DFT-LDA gives a freestanding sheet of CoI2 (2L, θ = 0°, I aligned over a deeper I atom) a net moment of 0.3 μB per atom.
DFT (PBEsol) predicts that hexagonal CoMnSi in No. 194 has a net moment of 0.8 μB per atom.